According to DFT-PBEsol, RhLiCs₂F₆ (space group P3̄m1) (remark: without LO-TO splitting) has a highest Γ-point phonon frequency of 544 cm-1.